First-principles data

Compound  Case  Theory  Remark  out-of-plane electric field E_z inside the film (negative if antiparallel to P) [MV/cm]
orthorhombic (Pca2_1) Hf₀.₅Zr₀.₅O₂(001) ferroelectric capacitor with O-terminated IrO₂(100) electrodes at zero bias  8 cation planes thick, ordered alloy, rutile IrO2 strained to fit the film, abrupt single-domain model, polarization counted from cubic fluorite, with 1/2 O removed and 1/2 F added for each outermost cation at its top interface, polarized toward the top interface  PBEsol on r2SCAN+rVV10 geometries  not checked against measurements; an electrode reconstructed; the film became distorted at an interface  -9.1
wurtzite Al₀.₆₇Sc₀.₃₃N(0001) thin-film capacitor with its top and bottom Mo(110) electrodes shorted together  8 cation planes thick, ordered alloy with zigzag chains of the rarer cation, bcc Mo strained to fit the film, abrupt single-domain model, with Hf in place of all the outermost cations at its top interface, polarized away from the top interface  TASK on r2SCAN+rVV10 geometries  not checked against measurements  3.2